r²SCAN+rVV10 gives orthorhombic Pca2_1 HfO$_{2}$:Al (6.25% of cation sites) with compensating vacancies on 1.56% and additional uncompensated vacancies on 1.56% of the O sites (stress-free, one quasi-random Hf30Al2O62 cell, uniform polarization reversal through the tetragonal structure) (remark: the tetragonal structure is distorted) a volume per cation site (TS) of 32.96 Å3 and a computed bandgap (at the transition state) of 1.51 eV. r²SCAN+rVV10 predicts that Pca2_1 ZrO$_{2}$:(Y,Ce) with 6.25% Y and 3.12% Ce on the cation sublattice and 1.56% charge-compensating V_O on the O sublattice (stress-free, one quasi-random Zr29Y2CeO63 cell) has a volume per cation site of 34.44 Å3 and an average polar distortion amplitude per anion, measured from the fluorite positions of 0.259 Å. r²SCAN+rVV10 gives Si:Hf$_{0.5}$Zr$_{0.5}$O$_{2}$ in the antipolar Pbca phase, 6.25 cation% Si (stress-free, one quasi-random Hf15Zr15Si2O64 cell) a volume per cation site of 32.86 Å3. r²SCAN+rVV10 predicts that Sc-Nb co-doped Pbcn Hf$_{0.5}$Zr$_{0.5}$O$_{2}$ (12.5 cat.% Sc, 12.5 cat.% Nb) (stress-free, one quasi-random Hf12Zr12Sc4Nb4O64 cell) has a volume per cation site of 36.26 Å3. r²SCAN+rVV10 gives Sc,Ta-codoped polar orthorhombic ZrO$_{2}$ (Pca2₁) with 6.25% Sc and 6.25% Ta on the cation sites (stress-free, one quasi-random Zr28Sc2Ta2O64 cell, uniform polarization reversal with oxygen crossing the cation planes, through Pbcm) a volume per cation site (TS) of 32.82 Å3 and a computed bandgap (at the transition state) of 4.20 eV. r²SCAN+rVV10 gives Si,Ce-codoped polar orthorhombic ZrO$_{2}$ (Pca2₁) with 6.25% Si and 6.25% Ce on the cation sites (stress-free, one quasi-random Zr28Si2Ce2O64 cell) a volume per cation site of 34.08 Å3 and an average polar distortion amplitude per anion, measured from the fluorite positions of 0.242 Å. r²SCAN+rVV10 gives Pca2_1 HfO$_{2}$:(La,Sc) with 6.25% La and 6.25% Sc on the cation sublattice and 3.12% charge-compensating V_O on the O sublattice (stress-free, one quasi-random Hf28La2Sc2O62 cell, uniform polarization reversal through the tetragonal structure) (remark: the tetragonal structure is no minimum here, so the path may pass by others) a volume per cation site (TS) of 33.68 Å3 and a computed bandgap (at the transition state) of 4.10 eV. r²SCAN+rVV10 gives Be-Si co-doped wurtzite AlN with 25% Be and 25% Si on the cation sites (stress-free, one quasi-random Al24Be12Si12N48 cell) a volume per cation site of 18.81 Å3, a c/a ratio of 1.609 and an internal parameter u averaged over the cell of 0.3791. r²SCAN+rVV10 gives wurtzite GaN with Zr on 12.5% of the cation sites and compensating vacancies on 4.17% of the cation sites (stress-free, one quasi-random Ga40Zr6N48 cell) a volume per cation site of 23.48 Å3, a c/a ratio of 1.593 and an internal parameter u averaged over the cell of 0.3878. r²SCAN+rVV10 gives rock-salt AlN co-doped with 8.33 at.% Zn and 4.17 at.% Ta (cation basis) (stress-free, one quasi-random Al42Zn4Ta2N48 cell) a volume per cation site of 17.05 Å3. r²SCAN+rVV10 predicts that polar orthorhombic (Pca21) ZrO2 with Gd on 6.25% of the cation sites and Ta on 6.25% of the cation sites (stress-free, one quasi-random Zr28Gd2Ta2O64 cell) has a volume per cation site of 34.13 Å3 and an average polar distortion amplitude per anion, measured from the fluorite positions of 0.287 Å. r²SCAN+rVV10 predicts that Sm-doped tetragonal (P42/nmc) ZrO$_{2}$ with Sm on 18.8% of cation sites and compensating vacancies on 4.69% of O sites (stress-free, one quasi-random Zr26Sm6O61 cell) (remark: the tetragonal cell is distorted, and is tetragonal only on average; nearer to cubic than to tetragonal) has a volume per cation site of 34.62 Å3.